Simulation summary

formula  system  functional  remark  H − H(separated reactants) at 298 K [kJ mol⁻¹]
complex of WO(C₂H₅)₂F₂ with Zn(C₂H₅)F formed when WO(C₂H₅)F₃ and Zn(C₂H₅)₂ exchange ligands in the gas phase  spin multiplicity 1  PBE0-D3(BJ)//ωB97X-D3(BJ)  not checked against measurements  -60.7
intermediate of the gas-phase ligand exchange Cu(dmap)2 + AlH(CH3)2 → CuH(dmap) + Al(dmap)(CH3)2  doublet, with both the old and the new bonds; dmap: 1-dimethylamino-2-propoxide  PBE0-D3(BJ)//ωB97X-D3(BJ)  not checked against measurements  -178.2
gas-phase pre-insertion complex of SiH₃N(CH₃)₂ and SiHCl leading to CH₃N(CH₃)SiH₂SiH₂Cl  spin multiplicity 1  PW6B95-D3(BJ)//ωB97X-D3(BJ)  not checked against measurements  -109.6
intermediate in the gas-phase protonolysis reaction Mo(NH₂)₃Cl₂ + NH₃ → Mo(NH₂)₄Cl + HCl  doublet, whose only reacting bonds are the old H-N and the new Mo-N, off the path  PW6B95-D3(BJ)//ωB97X-D3(BJ)  not checked against measurements  15.0
reactant complex of the gas-phase ligand exchange Pt(CH3)2(cod) + Al(N(CH3)2)3 → Pt(N(CH3)2)(CH3)(cod) + Al(N(CH3)2)2(CH3)  singlet; cod: 1,5-cyclooctadiene  PBE0-D3(BJ)//ωB97X-D3(BJ)  not checked against measurements  -34.6
reactant complex of the gas-phase ligand exchange Ru(MeCp)2 + AlCl3 → Ru(MeCp)Cl + Al(MeCp)Cl2  spin multiplicity 1  ωB97M-V//ωB97X-D3(BJ)  not checked against measurements  -69.8
entrance-channel complex of the gas-phase InCl₃ + CH₃CH₂OH → In(CH₃CH₂O)Cl₂ + HCl protolysis  spin multiplicity 1  r2SCAN-D4//ωB97X-D3(BJ)  not checked against measurements  -98.3
product complex of the gas-phase ligand exchange Al(CH3CH(CH3)O)(CH3)2 + In(CH3)3 → Al(CH3)3 + In(CH3CH(CH3)O)(CH3)2  spin multiplicity 1  r2SCAN-D4//ωB97X-D3(BJ)  not checked against measurements  -109.8
complex of Ti(CH₃)₃I with Al(CH₃)₂I formed when Ti(CH₃)₂I₂ and Al(CH₃)₃ exchange ligands in the gas phase  spin multiplicity 1  PW6B95-D3(BJ)//ωB97X-D3(BJ)  not checked against measurements  -47.5
product complex of the gas-phase silylation Sc(Me-amd)Cp2 + Si2H6 → Sc(SiH3)Cp2 + SiH3N(C(CH3)(NCH3))(CH3)  singlet; Me-amd: N,N'-dimethylacetamidinate  r2SCAN-D4//ωB97X-D3(BJ)  not checked against measurements  65.0
intermediate of the gas-phase reaction CoCp(CO) + Si(OH)3(Si(OH)3) → Co(Si(OH)3)2Cp(CO)  triplet, with both the old and the new bonds; second reactant: a molecular model of an oxygen vacancy, which is an Si-Si bond; surface modeled: silica  ωB97M-V//ωB97X-D3(BJ)  not checked against measurements  -26.5
reactant complex of the gas-phase ligand exchange TaH3Cp2 + Zn(C2H5)2 → TaH2(C2H5)Cp2 + ZnH(C2H5)  spin multiplicity 1  PBE0-D3(BJ)//ωB97X-D3(BJ)  not checked against measurements  -50.6
complex of Ti(C₂H₅)Cl₃ with Al(C₂H₅)₂(CH₃) formed when Ti(CH₃)Cl₃ and Al(C₂H₅)₃ exchange ligands in the gas phase  spin multiplicity 1  r2SCAN-D4//ωB97X-D3(BJ)  not checked against measurements  -45.7
Al(CH₃)₂Cl···(CH₃)₃CNH₂ reactant complex on the gas-phase protonolysis pathway to Al((CH₃)₃CNH)(CH₃)Cl + CH₄  spin multiplicity 1  ωB97M-V//ωB97X-D3(BJ)  not checked against measurements  -128.4
pre-reaction complex of the gas-phase ligand exchange SiBr₄ + Al(C₂H₅)₃ → SiBr₃CH₂CH₃ + Al(C₂H₅)₂Br  spin multiplicity 1  PBE0-D3(BJ)//ωB97X-D3(BJ)  not checked against measurements  -27.4
exit-channel complex of the protolysis TaH₃(CH₃O)₂(g) + H₂(g) → TaH₄(CH₃O)(g) + CH₃OH(g)  spin multiplicity 1  ωB97M-V//ωB97X-D3(BJ)  not checked against measurements  110.0